Simulation summary

Zr2IrNi3 [R-3m] / LDA / cell volume per atom: 13.9 A^3/atom
Sc$_{4}$Au$_{3}$Al [R$\bar{3}$m], at 3 GPa / vdW-DF3-opt2 / cell volume per atom: 18.7 A^3/atom
Cd3ZnSe3Te [Pm], -0.8% biaxial strain in the (010) plane / LC-ωPBE / calculated minimum direct energy gap: 6.216 eV
CaCd$_{2}$ZnTe$_{4}$ [R3m] / HISS+SOC / calculated energy band gap: 1.69 eV